Simulation summary

r2SCAN+U+rVV10 run on trigonal CdNi2Cl6 [P-31m, no. 162] finished: volume = 22 Å³/atom
r2SCAN+rVV10 run on triclinic C20H36Sn2 [P-1, no. 2] finished: volume = 9 Å³/atom
r²SCAN run on monoclinic Li3Tb2SbS6 [C2/m, no. 12] finished: volume = 21 Å³/atom
r²SCAN run on TiNb14Ir [Cmmm] finished: volume = 18 Å³/atom
r²SCAN run on Y12Co5Te [Immm] finished: volume = 25 Å³/atom
r²SCAN run on tetragonal MnTh2N4 [I4/mmm, no. 139] finished: volume = 13 Å³/atom
r2SCAN+rVV10 run on tetragonal SrCoZnP [P4/nmm, no. 129] finished: volume = 20 Å³/atom
r²SCAN run on Pd6AuTe [Fm-3m] finished: volume = 16 Å³/atom
r²SCAN run on orthorhombic Cs3Cu2O4 [Cmcm, no. 63] finished: volume = 20 Å³/atom
r²SCAN run on orthorhombic VSbO4 [Pnna, no. 52] finished: volume = 12 Å³/atom
r2SCAN+rVV10 run on triclinic C10H10Cl6CoN2 [P-1, no. 2] finished: volume = 13 Å³/atom
r2SCAN+rVV10 run on tetragonal Ca8Sb5Te [I-4, no. 82] finished: volume = 30 Å³/atom